Computed values

MnO2Se2Sr2Zn (Cm, monoclinic) / HSE06 hybrid DFT / highest zone-center phonon frequency of the computed cell: 611.4 cm^-1 / maximum atom-resolved spin moment: 4.040 Bohr magnetons
K4Na4SOSe2 (I4mm) / r2SCAN meta-GGA / highest zone-center phonon frequency of the computed cell: 273.3 cm^-1